Computed values

tetragonal K2PdH4 [I4/mmm, no. 139] by r2SCAN -> net magnetic moment 0.00 μB per atom
triclinic PdSe2Cl6 [P-1, no. 2] by HSE06 -> calculated least direct gap 2.93 eV
monoclinic Ac2O(CN2)2 [C2/c, no. 15] by PBE -> volume 15.5 Å³ per atom
(Se5S3)(Br2)2 [Cm] by r²SCAN+D4 -> net magnetic moment 0.00 μB per atom
NaRh2O4H [P-3m1] by PBEsol -> net magnetic moment 0.00 μB per atom
trigonal LiY3Pt3Pb3 [P3m1, no. 156], ISPIN = 1 by r2SCAN -> density 10.68 g/cm³, cohesive energy 4.88 eV/atom, states at Fermi level 0.63 per eV per atom
orthorhombic MgH(BH4) [Pbcm, no. 57] by r2SCAN -> density 0.80 g/cm³, energy above competing phases 69 meV/atom, cohesive energy 2.98 eV/atom
trigonal AgMnSbBr6 [P312, no. 149] by r²SCAN+U+rVV10 -> volume 29.1 Å³ per atom
trigonal CoRe2O8 [P-3m1, no. 164] by r²SCAN+U -> density 5.18 g/cm³, energy above competing phases -104 meV/atom [measured: CoRe2O8 (phase not stated): density = 5.33 g/cm³]
HfZrNi [Pnma] by r2SCAN -> density 9.73 g/cm³, energy above competing phases 34 meV/atom, cohesive energy 5.87 eV/atom, states at Fermi level 0.70 per eV per atom
K6F7 [P-1] by HSE06 -> calculated least direct gap 3.21 eV
rhombohedral iron(III) fluoride (FeF3) [R32, no. 155] by r2SCAN -> formation energy -2.50 eV per atom [measured: FeF3 (R-3c): formation enthalpy = -1042 kJ/mol, or -2.7 eV/atom (298 K)]
orthorhombic rubidium copper trifluoride (RbCuF3) [Pbam, no. 55] by r2SCAN -> formation energy -2.35 eV per atom
trigonal Y2CuTe3I [P3m1, no. 156] by HSE06 -> calculated least direct gap 1.79 eV
orthorhombic RbReN2 [Cmce, no. 64] by r2SCAN -> density 6.28 g/cm³, cohesive energy 4.79 eV/atom, states at Fermi level 0.16 per eV per atom
monoclinic Li4Fe6O11 [C2, no. 5] by r2SCAN -> calculated least direct gap 2.34 eV